Simulation summary

| formula | symmetry | system | functional | remark | result |
|---|---|---|---|---|---|
| OH-terminated Si(111) (one OH per surface Si atom) | - | band of the Mo-O stretch of O bonded to Mo and Si (mixed with the Si-O stretch of O bonded to Mo and Si; bend of OH bonded to Si; one mode per cell) at the reacting site after the step O-H* + MoO2Cl2 → O-MoO2Cl* + HCl, 1.2 nm² supercell | rev-vdW-DF2 | an idealized termination; the product may have lower forms | average bond length for the stretching mode 1.823 Å |
| adsorbate-free Al (111) facet | - | Cu atom (in C5H7CuO2; bonded to O, and to 3 Al of the surface) of the adsorbed product of the step Cu(acac)2 → Cu(acac)* + acac*, at a coverage of 0.91/nm² | r2SCAN on r2SCAN+rVV10 geometries | the product may have lower forms | Bader effective charge of copper in the ground state -0.68 e; Bader charge on Cu in the core-hole state, including the charge of the hole -0.19 e; extra electrons in the adsorbate's Bader volumes with the core hole relative to the ground state (overestimate of charge transfer) 0.56 |
| gas-phase dissociation SiF2(NHtBu) → SiF(NHtBu) + F | - | - | CCSD(T)//ωB97X-D3(BJ) | not checked against measurements | dissociation energy at 0 K 4.51 eV |
| non-crystalline InGaZnO4 formed by cooling at 3 kelvin per picosecond | - | O atom (neighbours Ga at 1.89 Å (which has 5 O), Zn at 2.05 Å (4 O), Zn at 2.10 Å (5 O), In at 2.19 Å (4 O)), defect-free, melt-quenched sample 7, broadened by 1 eV, energy scale aligned to the experimental peak of ZnO | r2SCAN with a full core hole | such values missed their lab check; a learned potential made the glass | O K-edge onset energy (σ = 0.25 Mb) 531.71 eV; center of mass of the O K-edge XAS spectrum between 528 and 548 eV 538.56 eV; position of the 1st of 2 absorption peaks at the O K edge 534.9 eV; O K-edge NEXAFS peak energy (2nd peak out of 2) 542.6 eV |
| Ru(Me-amd)2(CO)2 adsorbed on Ru(0001) precovered with 5.7 NH per nm² | - | 1.59 nm² cell, Me-amd: N,N'-dimethylacetamidinate | RPBE//rev-vdW-DF2 | the same calculation in rev-vdW-DF2 missed its lab check on clean surfaces | E_ads (negative if bound) 0.94 eV; coverage-induced change in adsorption energy from the clean surface (positive if weaker) 1.72 eV |
| Si-O hydrolysis in Si(NH2)(OH)2-OSiH3 (SiON cluster model, aqueous, H3PO4-assisted) | - | microsolvated by 3 extra waters, 1 mol/L etchant, associative route | ωB97M-V/SMD//B3LYP-D4 | this method missed its lab check; probably overstates the barrier, as another protonated group would leave first; rough, as its top isn't a saddle | free energy of activation ΔG_act (25 °C, max. rise from reactants or any prior minimum, even off-path) 55.7 kJ/mol; base-10 logarithm of the per-bond Eyring rate in s⁻¹ at 25 °C and an etchant concentration of 1 mol L⁻¹ 3.0; log_10 of the second-order transition-state theory rate constant per bond in M⁻¹ s⁻¹ (25 °C, dilute limit) 7.1 |
| CO adsorption on fluorinated bixbyite Y2O3(111), F coverage 9.3 nm⁻² | - | not dissociated, surface concentration 0.52E14 cm-2 | HSE06-D3//r2SCAN+rVV10 | not checked against measurements; one of several forms of this termination | adsorption energy E_ads (negative = exothermic) -0.37 eV |
| α-cristobalite SiO2(101) slab with single (Q3) silanols at a coverage of 4.9 nm⁻² | - | N atom (in C6H18N3Zr; bonded to 2 H and Zr; accepting an H bond from O) of the adsorbed product of the step O-Zr(NEtMe)3* + NH3 → O-Zr(NH2)(NEtMe)2* + HNEtMe (earlier: Zr(NEtMe)4 binds at O-H and loses NEtMe as HNEtMe), at a coverage of 0.61/nm² | HSE06 ΔSCF on r2SCAN+rVV10 geometries | its lab check passed, but had no case like this; the product may have lower forms | BE(N 1s) relative to E_vac of the surface prior to adsorption (single-line experimental calibration) 403.36 eV |
| intermediate species in the vapor-phase ligand exchange of TiF4 with TiCl4 producing TiClF3 and TiCl3F | - | 2S+1 = 1, both reactant-side and product-side bonds present | PW6B95-D3(BJ)//ωB97X-D3(BJ) | not checked against measurements | H_rel (298 K, separated reactants as zero) -9.4 kJ/mol |
| solid Cr(thd)3 | - | hypothetical molecular crystal built by substitution in the Sc analogue's structure, C2/c, 4 f.u. in the primitive cell, crystallographic disorder replaced by an ordered arrangement | r2SCAN+rVV10//rev-vdW-DF2 | the same calculation in rev-vdW-DF2 missed its lab check on differences between like compounds | static-lattice sublimation energy 155.6 kJ/mol; ΔH_subl at 298 K (est., static energy less 2RT) 150.6 kJ/mol |
| gallium zinc oxide (amorphous, 5 Ga per 1 Zn) | - | Ga atom (bonded to 4 O; 2.99 Å from the defect) at interstitial H (charge +1; as a hydroxyl; nearest metals Ga at 2.3 Å, Ga at 2.4 Å, Ga at 2.7 Å, Ga at 2.9 Å and Ga at 3.0 Å) | HSE06 on r2SCAN geometries | such values missed their lab check; a learned potential made the glass | nuclear quadrupole coupling constant C_Q of ⁷¹Ga -11.9 MHz |
| TaN | P-6m2 | Bi_{Ta} | DFT-r2SCAN | not checked against measurements | dissolution energy of Bi with elemental bulk Bi and Ta as reference states 7.45 eV |